DFT results

When a hydroxyl's O at interstitial H (charge +1) in a-InGaZnO4 at a low density of 5.53 g/cm³ is calculated with r2SCAN with half a core hole (remark: such values missed their lab check; a learned potential made the glass; some sites aren't minima in HSE06; some sites include a lasting rearrangement of the glass), the mean O K-edge onset energy of the 5 sites coordinated by 2 In and 1 Zn (at a cross section of 0.25 Mb, 1 eV broadening, aligned to the experimental ZnO peak) is 533.38 eV, the site-averaged O K-edge XANES onset energy (3 sites with 3 In nearest neighbors, 0.25 Mb cross-section criterion, 1 eV broadening, energy scale aligned with the measured ZnO peak) is 533.09 eV, the mean O K-edge onset energy of the 4 sites coordinated by 1 In and 1 Ga (at a cross section of 0.25 Mb, 1 eV broadening, aligned to the experimental ZnO peak) is 533.34 eV, the site-averaged O K-edge XANES onset energy (3 sites with 1 In, 1 Ga, and 1 Zn nearest neighbors, 0.25 Mb cross-section criterion, 1 eV broadening, energy scale aligned with the measured ZnO peak) is 533.76 eV, the mean O K-edge centroid energy for 37 sites (528–548 eV window, 1 eV broadening, calibrated against the experimental ZnO peak) is 540.10 eV and the lowest O K-edge XAS centroid among 37 sites (528–548 eV window, 1 eV broadening, aligned to the experimental peak of ZnO) is 539.67 eV.